When a Ga atom (bonded to 4 O; 3.03 Å from the defect) at interstitial H (charge -1; as a hydroxyl; nearest metals Zn at 2.4 Å, Zn at 2.4 Å, In at 2.6 Å, In at 2.7 Å and In at 2.9 Å) in a-In–Ga–Zn–O with cation ratio In:Ga:Zn = 3:1:2 is calculated with r2SCAN (remark: not checked against measurements; a learned potential made the glass; the structure isn't a minimum in HSE06; it may ionize in a larger cell; metals trap two of the electrons, and in HSE06 such forms are almost never as stable as charge +1; includes a lasting rearrangement of the glass; without the cell's charged background, about 0.2 eV higher per unit of positive charge; with the core hole its sign may differ), the Ga 1s binding energy shift in the initial-state approximation, relative to the Ga mean in the pristine film is -0.45 eV and the change in the atom's initial-state Ga 1s binding energy on introducing the defect is -0.53 eV. We ran CCSD(T)//ωB97X-D3(BJ) on dissociative electron capture by gaseous TaS₂ to give TaS⁻ and atomic sulfur (remark: not checked against measurements) and found that its reaction threshold energy from thermochemistry at 0 K is 3.94 eV. We ran LAK on r2SCAN geometries on an In atom (bonded to 6 O; 2.52 Å from the defect) at an O vacancy holding one H (charge -1; as H on metal; the missing O was bonded to 2 In and 2 Ga; nearest metals In at 1.5 Å, Zn at 1.7 Å, In at 2.3 Å, Ga at 2.8 Å and Ga at 3.7 Å) in a-In–Ga–Zn–O with cation ratio In:Ga:Zn = 4:2:3 (remark: such values missed their lab check, which had only other elements; a learned potential made the glass; metals trap two of the electrons, and in HSE06 such forms are almost never as stable as charge +1) and found that its ¹¹⁵In nuclear quadrupole coupling constant (C_Q) is -138 MHz. We ran PBEsol ΔSCF on r2SCAN geometries on a gallium-on-silicon substitution complexed with an arsenic-on-silicon substitution in alpha-quartz SiO₂ (charge 0, atom: As with 4 O at 1.65 to 1.70 Å, part of the defect) (remark: such values missed their lab check) and found that its As 3d XPS chemical shift vs. As on the Si site (q = +1) is -1.31 eV. When a 5-atom Mo cluster on TiN(111), with a full layer of O in the places of the next N, and H on one O in three (lowest-energy structure found, unreacted with the surface) is calculated with RPBE (remark: the same calculation in r2SCAN+rVV10 missed its lab check; rests on an intact structure that is metastable against reacting with the surface; an idealized termination), the energy gain per atom on clustering of isolated adatoms (positive if clustering is favorable) is 1.89 eV, the E_detach (one atom to an isolated adatom) is 3.05 eV, the energy per atom relative to the bulk metal is 2.60 eV, the cluster binding energy per atom with respect to atoms in vacuum (> 0 if bound) is 3.05 eV and the reaction energy for dissociation into adsorbed fragments of 3 and 2 atoms is 3.32 eV. When the dipolar dissociation (DD) channel e⁻ + Si(O)H → H⁻ + [SiO]⁺ + e⁻ (gas phase) is calculated with r2SCAN-D4//ωB97X-D3(BJ) (remark: not checked against measurements), the reaction threshold energy from thermochemistry at 0 K is 11.84 eV. When a boron-on-gallium substitution in monoclinic Ga₂O₃ (Wyckoff position 4i, 4-fold coordinated by O, average bond length 1.85 Å) is calculated with HSE06, the nearest-neighbour distance dNN of B (neighbour: O), charge +2 is 1.41 Å, the off-center distance of the B dopant, charge state +2 is 0.41 Å, the nearest-neighbour distance dNN of B (neighbour: O), charge +1 is 1.40 Å, the off-center distance of the B dopant, charge state +1 is 0.57 Å, the nearest-neighbour distance dNN of B (neighbour: O), charge 0 is 1.39 Å and the off-center distance of the B dopant, charge state 0 is 0.55 Å. We ran optB88-vdW//rev-vdW-DF2 on SiF₂CH₃ adsorbed on the (111) facet of NiSi₂ with Si as the terminating layer (remark: the same calculation in rev-vdW-DF2 missed its lab check) and found that its formation energy relative to CH₄(g), SiH₄(g), HF(g) and H₂(g) is -3.18 eV.